Formula & Space group & Case & Method & Work function [eV] \\
\hline
Ni2SbAs & P-6m2 & (11-20) surface, 9.4 Å film & DFT (LDA) & 4.85 \\